Calculated properties

When orthorhombic LuNi (Pnma) is calculated with r²SCAN, the volume-specific absorption cross-section σ_abs/V of a small sphere in H₂O (400–700 nm) is 17 μm²/μm³ and the volume-specific absorption cross-section σ_abs/V of a small sphere in H₂O (700–1350 nm) is 4.8 μm²/μm³.

When Fr4CuSi2O7 (P-1) is calculated with r²SCAN, the Si–O nearest-neighbor distance is 1.60 Å, the Cu–O nearest-neighbor distance is 1.96 Å and the Fr–O nearest-neighbor distance is 3.05 Å.

We ran r2SCAN+rVV10 on cubic As4GeSe8 (F-43m) and found that its principal component of the electric field gradient at the germanium site is 0.00 ×10²¹ V/m², its principal component of the electric field gradient at the arsenic site is -4.38 ×10²¹ V/m², its arsenic electric field gradient (EFG) asymmetry parameter is 0.00, its As NQCC (absolute value) is 32.9 MHz and its highest nuclear quadrupole resonance frequency of arsenic is 16.5 MHz.

We ran r2SCAN+U shifted to the HSE06 gap on tetragonal Cl2FKV (P4/mmm) and found that its direct-transition absorption onset at α = 1 × 10⁴ cm⁻¹ is 5.67 eV, its calculated blueshift of the absorption onset from the bandgap is 1.85 eV, its direct-transition absorption onset at α = 10 × 10⁴ cm⁻¹ is 5.72 eV, its 589 nm absorption coefficient due to k-conserving transitions is 0.00 per μm and its ideal solar conversion efficiency of a 0.5 micron thick PV cell without phonon-assisted absorption is 0.0 %.

When monoclinic Cl6FePd (C2/c) is calculated with r2SCAN+U+rVV10, the E_above_hull is 10 meV per atom and the D_calc is 3.39 g/cm³.

When orthorhombic Cs5F9Pa (Cmc21) is calculated with r²SCAN, the F 2p PDOS per atom integrated over occupied states is 5.7 and the mean energy of the filled fluorine 2p states measured from the valence band edge is -5.98 eV.

When CaInSn (P21/c) is calculated with r²SCAN, the ε″ (interband, 3 eV) is 16 and the ε″ (interband, 5 eV) is 4.3.

We ran r²SCAN on Sc3Au2Zn9 (Immm) and found that its formation energy from the elements is -0.37 eV/atom.